- Ca4PS2Cl (I4/mmm): TPSSh computed E_gap 2.2 eV
- Rh₂RuAl₄ (#160), (0001) in-plane biaxial strain of +2%: GGA-PBEsol computed E_gap 0.0 eV